1. WMoS4, sheet, -1% biaxial strain in its plane: GFN1-xTB (tight binding) computed energy band gap 1.90 eV